Computed values

GeSi5 [Imm2], (010) facet, 11.6 Å film, hydrogen-capped / PBEsol / ionization potential (IP): 4.5 eV